Calculated properties

encounter complex of NiCl2 and SiH2Cl2 en route to the oxidative-addition product NiH(SiHCl2)Cl2 in the gas phase, total spin 1
functional: ωB97M-V//ωB97X-D3(BJ)
remark: not checked against measurements
enthalpy relative to the separated reactants at 298 K: -41.3 kJ/mol

encounter complex of RhCl3 and H2S en route to the oxidative-addition product RhH(SH)Cl3 in the gas phase, spin singlet
functional: PBE0-D3(BJ)//ωB97X-D3(BJ)
remark: not checked against measurements; a ground state's spin is unsure
enthalpy relative to the separated reactants at 298 K: -110.6 kJ/mol

the reactant complex of the gas-phase protolysis Mo(NH2)2Cl3 + NH3 → Mo(NH2)3Cl2 + HCl, doublet
functional: ωB97M-V//ωB97X-D3(BJ)
remark: not checked against measurements
enthalpy relative to the separated reactants at 298 K: -90.8 kJ/mol

the product complex of the gas-phase ligand exchange Hf(CH3)2F2 + Al(CH3)3 → Hf(CH3)3F + Al(CH3)2F, singlet
functional: PBE0-D3(BJ)//ωB97X-D3(BJ)
remark: not checked against measurements
enthalpy relative to the separated reactants at 298 K: -71.3 kJ/mol

reactant complex of the gas-phase reaction Mo(MeCp)(CO)(NO) + Si(OH)3(Si(OH)3) → Mo(Si(OH)3)2(MeCp)(CO)(NO), singlet; second reactant: a molecular model of an oxygen vacancy, which is an Si-Si bond; surface modeled: silica
functional: ωB97M-V//ωB97X-D3(BJ)
remark: not checked against measurements
enthalpy relative to the separated reactants at 298 K: -143.9 kJ/mol

pre-reaction complex for the gas-phase abstraction reaction IrH(PF3)4 + NH2 → Ir(PF3)4 + NH3, in the doublet electronic state
functional: ωB97M-V//ωB97X-D3(BJ)
remark: not checked against measurements; strong spin-orbit coupling is left out
enthalpy relative to the separated reactants at 298 K: -7.3 kJ/mol

reactant complex of the gas-phase abstraction Sc(acac)3 + CH3 → Sc(CH3C(O)CHC(CH2)O)(acac)2 + CH4, doublet; acac: acetylacetonate
functional: PBE0-D3(BJ)//ωB97X-D3(BJ)
remark: not checked against measurements
enthalpy relative to the separated reactants at 298 K: -9.3 kJ/mol

pre-reaction complex of the gas-phase protolysis Ta(CH3O)(CH3)2Cl2 + CH3OH → Ta(CH3O)2(CH3)Cl2 + CH4, spin singlet
functional: ωB97M-V//ωB97X-D3(BJ)
remark: not checked against measurements
enthalpy relative to the separated reactants at 298 K: -42.8 kJ/mol

the reactant complex of the gas-phase protolysis Pt(CH3O)(CH3)(CO)2 + CH3OH → Pt(CH3O)2(CO)2 + CH4, singlet
functional: PW6B95-D3(BJ)//ωB97X-D3(BJ)
remark: not checked against measurements
enthalpy relative to the separated reactants at 298 K: -31.5 kJ/mol

product complex of the gas-phase reaction Hf(N(CH3)2)4 + C6H5OH → Hf(OC6H5)(N(CH3)2)3 + HN(CH3)2, singlet; second reactant: a molecular model of a phenolic hydroxyl; surface modeled: an oxidised carbon mask, or a resist
functional: ωB97M-V//ωB97X-D3(BJ)
remark: not checked against measurements
enthalpy relative to the separated reactants at 298 K: -157.8 kJ/mol

the reactant complex of the gas-phase protolysis RuF5 + HN(CH3)2 → Ru(N(CH3)2)F4 + HF, quartet
functional: PBE0-D3(BJ)//ωB97X-D3(BJ)
remark: not checked against measurements
enthalpy relative to the separated reactants at 298 K: -240.5 kJ/mol

intermediate of the gas-phase ligand exchange Mo(CH2CHCH2)Cp(CO)2 + SiH3N(CH3)2 → Mo(N(CH3)2)Cp(CO)2 + SiH3CH2CHCH2, S = 0, old bonds retained and new bonds formed, not on the reaction path
functional: PW6B95-D3(BJ)//ωB97X-D3(BJ)
remark: not checked against measurements
enthalpy relative to the separated reactants at 298 K: 126.2 kJ/mol